DFT results

1. PbCdSeS [I-4m2]: LDA (remark: doubtful: the cell and its end members may not have kept one structure) E_mix (ref. PbCdS2 and PbCdSe2, both P4/mmm) 7.793 meV/atom